Computed values

P vacancy-F complex in the near-interface region of Al2O3 on In-terminated (001) InP, 2.0 Å below interface 1 on the InP side, top Al2O3/cation-terminated InP(001) interface by TASK (remark: one site in one model; a metastable level in HSE06; includes a wider rearrangement of the stack; its depth differs with its charge; the same calculation in HSE06 missed its lab check) => transition level above valence band of InP (+2/+1) 1.04 eV, transition level above valence band of InP (0/-1) 1.59 eV